Formula, Space group, System, Theory, Remark, Result
Ge1 Mg1 Y1, I4/mmm, -, HSE06, doubtful: it includes the strain energy of another functional's geometry, enthalpy of formation -0.76 eV per atom
AsNbO4, P-1, "Si substituting for As, 1 in 6", HSE06, -, theoretical maximum gap around the Fermi energy 2.332 eV; theoretical highest occupied to lowest unoccupied eigenvalue gap 2.332 eV; total magnetic moment per cell 1 μ_B; largest on-site spin moment 0.127 μ_B